PuGe (Pnma, orthorhombic), +0.5% biaxial strain in the (100) plane by PBEsol -> lattice parameter along the a axis 8.409 Å, cell parameter along the b axis 4.002 Å, lattice parameter c 5.275 Å, mass density 11.85 g/cc, avg. NN distance rNN 2.787 Å, shortest bond length from Pu to its first coordination sphere 2.946 Å
ordered W0.25Mo0.75Se2 (P-6m2, hexagonal), -3% biaxial strain in the (0001) plane, other dimensions held by r²SCAN -> electron effective mass 0.44 m0
Y3Sc3Al2N8 (R3m, rhombohedral), +0.75% uniaxial strain along [1-100] by HISS -> mean atomic volume 11.7 Å3/atom
CTe2 (Cmce, orthorhombic), at 0.5 GPa by r2SCAN+D3(BJ) -> mean atomic volume 32.2 Å3/atom
PbB2Te4 (I422, tetragonal) by WC -> enthalpy of formation 0.12 eV atom⁻¹
Zr6RuRh (I4/mmm, tetragonal) by PBEsol -> second-order elastic constant C33 168.7 GPa, second-order elastic constant C44 63.29 GPa, Poisson's ratio (Voigt–Reuss–Hill average) 0.327, longitudinal sound speed in the polycrystalline material 4.920 km/s, isotropic aggregate VS 2.493 km/s, Debye temperature ΘD from the average sound velocity 309.4 K
TiTaGe2Si2 (F222, orthorhombic) by WC -> average DOS within approximately ±0.2 eV of the Fermi level 0.302 states/eV per atom
Zn2SiO4 (I-42d), -2% uniaxial strain along [001] by HSE06@PBE -> calculated minimum direct band gap 4.771 eV [experiment: unstrained Zn2SiO4 (willemite, R-3): band gap = 5.4 eV]